Computed values

| formula | symmetry | case | functional | result |
|---|---|---|---|---|
| Ge₂N₂O | No. 36 | - | SevenNet-l3i5 (machine-learned potential) | formation energy -0.57 eV/atom |
| antifluorite K₂PtCl₆ | - | (110) slab, d_slab = 10.3 Å | PBE0@PBE | computed band gap 3.98 eV |